Calculated properties

We ran r²SCAN on a (211)-oriented Sr₂NiO₄ surface (#227) and found that its specific surface energy is 0.09 J m⁻².
When the (12-32) surface of Rb3SbTe3Se (R3m) is calculated with r2SCAN+rVV10, the specific surface energy is 0.35 J m⁻².
We ran r²SCAN on a (011)-oriented Ni₁₂Ga₇GeAs₄ surface (#6) (spin polarisation off) and found that its specific surface energy is 1.49 J m⁻².
We ran r²SCAN on a (103)-oriented chalcopyrite CuFeSe₂ surface and found that its specific surface energy is 0.56 J m⁻².
When the (001) surface of Mo4O5 (I41/amd) is calculated with r²SCAN, the specific surface energy is 3.15 J m⁻².
When a (112)-oriented AgGaI₄ surface (#82) is calculated with r²SCAN, the specific surface energy is 0.09 J m⁻².
When a (110)-oriented LiZn₂GaSe₄ surface (#121) is calculated with r2SCAN+rVV10, the specific surface energy is 0.56 J m⁻².
When the (331) surface of LiMnCoGe (F-43m) is calculated with r²SCAN, the specific surface energy is 1.36 J m⁻².
We ran r²SCAN on the (001) surface of Sn4Ge (Imma) and found that its specific surface energy is 0.70 J m⁻².
When a (110)-oriented bixbyite La₂O₃ surface is calculated with r²SCAN, the specific surface energy is 0.92 J m⁻².
When the (001) surface of Hf2V2C3 (C2/m) is calculated with r²SCAN, the specific surface energy is 2.45 J m⁻².
When the (11-20) surface of ZrTi3Mn6Co2 (P3m1) is calculated with r²SCAN, the specific surface energy is 2.02 J m⁻².